First-principles data

Calculations on ordered PbS0.25Te0.75 (R3m, rhombohedral) with DFT (r2SCAN) yield an elastic constant C33 of 44.63 GPa, an elastic constant C44 of 29.86 GPa, a polycrystalline Poisson's ratio ν (Hill average) of 0.268, a longitudinal wave velocity of the polycrystalline aggregate of 2.819 km/s, a polycrystalline transverse sound velocity of 1.586 km/s and a θ_D from elastic constants of 162.0 K.
With DFT-PBEsol, we obtain for CoCu3 (I4/mmm, tetragonal) an elastic constant C33 of 220.9 GPa, an elastic constant C44 of 110.4 GPa, a polycrystalline Poisson's ratio ν (Hill average) of 0.327, a longitudinal wave velocity of the polycrystalline aggregate of 5.408 km/s, a polycrystalline transverse sound velocity of 2.740 km/s and a θ_D from elastic constants of 409.9 K.
With hybrid DFT (HSE06), we obtain for Nb3Mo3SnGe (R3, rhombohedral) an elastic constant C33 of 348.6 GPa, an elastic constant C44 of 127.0 GPa, a polycrystalline Poisson's ratio ν (Hill average) of 0.280, a longitudinal wave velocity of the polycrystalline aggregate of 6.241 km/s, a polycrystalline transverse sound velocity of 3.450 km/s and a θ_D from elastic constants of 449.6 K.
Calculations on CoCu3Al6 (P3m1, trigonal) with DFT-PBEsol yield an elastic constant C33 of 294.6 GPa, an elastic constant C44 of 82.59 GPa, a polycrystalline Poisson's ratio ν (Hill average) of 0.223, a longitudinal wave velocity of the polycrystalline aggregate of 7.008 km/s, a polycrystalline transverse sound velocity of 4.183 km/s and a θ_D from elastic constants of 570.2 K.
With hybrid DFT (HSE06), we obtain for YPt2B2C (I4/mmm, tetragonal) an elastic constant C33 of 414.1 GPa, an elastic constant C44 of 70.11 GPa, a polycrystalline Poisson's ratio ν (Hill average) of 0.304, a longitudinal wave velocity of the polycrystalline aggregate of 5.626 km/s, a polycrystalline transverse sound velocity of 2.984 km/s and a θ_D from elastic constants of 425.2 K.
With hybrid DFT (HSE06), we obtain for zircon-type LuVO4 an elastic constant C33 of 328.6 GPa, an elastic constant C44 of 50.85 GPa, a polycrystalline Poisson's ratio ν (Hill average) of 0.327, a longitudinal wave velocity of the polycrystalline aggregate of 5.978 km/s, a polycrystalline transverse sound velocity of 3.033 km/s and a θ_D from elastic constants of 431.6 K.
With DFT (r2SCAN), we obtain for Y3Ru2Al (P4/mmm, tetragonal) an elastic constant C33 of 128.3 GPa, an elastic constant C44 of 44.87 GPa, a polycrystalline Poisson's ratio ν (Hill average) of 0.288, a longitudinal wave velocity of the polycrystalline aggregate of 4.885 km/s, a polycrystalline transverse sound velocity of 2.666 km/s and a θ_D from elastic constants of 320.9 K.
With SG4, we obtain for Pt5CdSi (P4/mmm) an elastic constant C33 of 305.6 GPa, an elastic constant C44 of 71.06 GPa, a polycrystalline Poisson's ratio ν (Hill average) of 0.358, a longitudinal wave velocity of the polycrystalline aggregate of 4.358 km/s, a polycrystalline transverse sound velocity of 2.049 km/s and a θ_D from elastic constants of 275.0 K.
With DFT-PBEsol, we obtain for TiMo2 (P63/mmc, hexagonal) an elastic constant C33 of 295.6 GPa, an elastic constant C44 of 46.34 GPa, a polycrystalline Poisson's ratio ν (Hill average) of 0.361, a longitudinal wave velocity of the polycrystalline aggregate of 6.016 km/s, a polycrystalline transverse sound velocity of 2.804 km/s and a θ_D from elastic constants of 369.8 K.
Calculations on Sr2Cu2ZnO2Se2 (I4/mmm, tetragonal) with DFT-PBEsol yield an elastic constant C33 of 98.50 GPa, an elastic constant C44 of 33.00 GPa, a polycrystalline Poisson's ratio ν (Hill average) of 0.289, a longitudinal wave velocity of the polycrystalline aggregate of 4.660 km/s, a polycrystalline transverse sound velocity of 2.537 km/s and a θ_D from elastic constants of 331.6 K.
With hybrid DFT (HSE06), we obtain for CoWAs2 (P63/mmc) an elastic constant C33 of 334.0 GPa, an elastic constant C44 of 163.5 GPa, a polycrystalline Poisson's ratio ν (Hill average) of 0.260, a longitudinal wave velocity of the polycrystalline aggregate of 5.628 km/s, a polycrystalline transverse sound velocity of 3.206 km/s and a θ_D from elastic constants of 434.2 K.
With DFT-PBEsol, we obtain for Ba2Ag4InGe3 (P-4m2) (on the lattice of Ba2Ag4InSn3) an elastic constant C33 of 53.97 GPa, an elastic constant C44 of 23.04 GPa, a polycrystalline Poisson's ratio ν (Hill average) of 0.265, a longitudinal wave velocity of the polycrystalline aggregate of 2.994 km/s, a polycrystalline transverse sound velocity of 1.693 km/s and a θ_D from elastic constants of 189.8 K.
Calculations on YScTe (P4/nmm) with SG4 yield an elastic constant C33 of 129.2 GPa, an elastic constant C44 of 43.63 GPa, a polycrystalline Poisson's ratio ν (Hill average) of 0.286, a longitudinal wave velocity of the polycrystalline aggregate of 4.576 km/s, a polycrystalline transverse sound velocity of 2.505 km/s and a θ_D from elastic constants of 287.7 K.
With DFT-PBEsol, we obtain for ScCu2Al3 (P6/mmm, hexagonal) an elastic constant C33 of 237.4 GPa, an elastic constant C44 of 82.74 GPa, a polycrystalline Poisson's ratio ν (Hill average) of 0.213, a longitudinal wave velocity of the polycrystalline aggregate of 6.869 km/s, a polycrystalline transverse sound velocity of 4.149 km/s and a θ_D from elastic constants of 548.4 K.
Calculations on Zn2Al2S2Se3 (P-3m1) with DFT (LDA) yield an elastic constant C33 of 78.04 GPa, an elastic constant C44 of 15.69 GPa and a polycrystalline Poisson's ratio ν (Hill average) of 0.295.
Calculations on Sc2NbMo3 (R-3m, rhombohedral) with DFT (r2SCAN) yield an elastic constant C33 of 223.8 GPa, an elastic constant C44 of 37.62 GPa, a polycrystalline Poisson's ratio ν (Hill average) of 0.370, a longitudinal wave velocity of the polycrystalline aggregate of 5.515 km/s, a polycrystalline transverse sound velocity of 2.506 km/s and a θ_D from elastic constants of 317.2 K.
Calculations on Sc5Cu4Al (P4/mmm, tetragonal) with DFT-PBEsol yield an elastic constant C33 of 127.9 GPa, an elastic constant C44 of 61.02 GPa, a polycrystalline Poisson's ratio ν (Hill average) of 0.297, a longitudinal wave velocity of the polycrystalline aggregate of 5.558 km/s, a polycrystalline transverse sound velocity of 2.986 km/s and a θ_D from elastic constants of 385.9 K.
Calculations on Ta2HfGe3C6 (P3m1, trigonal) with DFT-PBEsol yield an elastic constant C33 of 338.9 GPa, an elastic constant C44 of 35.67 GPa, a polycrystalline Poisson's ratio ν (Hill average) of 0.329, a longitudinal wave velocity of the polycrystalline aggregate of 5.597 km/s, a polycrystalline transverse sound velocity of 2.825 km/s and a θ_D from elastic constants of 398.2 K.
With hybrid DFT (HSE06), we obtain for Y2CuAgO4 (P-6m2, hexagonal) an elastic constant C33 of 272.8 GPa, an elastic constant C44 of 13.08 GPa and a polycrystalline Poisson's ratio ν (Hill average) of 0.363.
With DFT (LDA), we obtain for Ca2MgAuN (P4/mmm, tetragonal) an elastic constant C33 of 138.7 GPa, an elastic constant C44 of 42.16 GPa, a polycrystalline Poisson's ratio ν (Hill average) of 0.261, a longitudinal wave velocity of the polycrystalline aggregate of 4.888 km/s, a polycrystalline transverse sound velocity of 2.781 km/s and a θ_D from elastic constants of 345.9 K.
Calculations on CaMgZnSi2 (I-4m2, tetragonal) with hybrid DFT (HSE06) yield an elastic constant C33 of 139.8 GPa, an elastic constant C44 of 40.54 GPa, a polycrystalline Poisson's ratio ν (Hill average) of 0.245, a longitudinal wave velocity of the polycrystalline aggregate of 6.097 km/s, a polycrystalline transverse sound velocity of 3.544 km/s and a θ_D from elastic constants of 433.1 K.
With DFT-PBEsol, we obtain for Mg4Au3Pb (R-3m, rhombohedral) an elastic constant C33 of 87.78 GPa, an elastic constant C44 of 19.63 GPa, a polycrystalline Poisson's ratio ν (Hill average) of 0.362, a longitudinal wave velocity of the polycrystalline aggregate of 3.209 km/s, a polycrystalline transverse sound velocity of 1.491 km/s and a θ_D from elastic constants of 187.4 K.
With DFT-PBEsol, we obtain for FeIr2Al3 (P4/mmm, tetragonal) an elastic constant C33 of 398.1 GPa, an elastic constant C44 of 143.9 GPa, a largest local magnetic moment (spin contribution) of 0.141 μ_B, a polycrystalline Poisson's ratio ν (Hill average) of 0.253, a longitudinal wave velocity of the polycrystalline aggregate of 6.043 km/s and a polycrystalline transverse sound velocity of 3.476 km/s.
With DFT (r2SCAN), we obtain for Ti4CdSiC2 (P-6m2, hexagonal) (at the lattice parameters of Ti4InSiC2) an elastic constant C33 of 280.2 GPa, an elastic constant C44 of 83.73 GPa, a polycrystalline Poisson's ratio ν (Hill average) of 0.224, a longitudinal wave velocity of the polycrystalline aggregate of 7.190 km/s, a polycrystalline transverse sound velocity of 4.290 km/s and a θ_D from elastic constants of 587.5 K.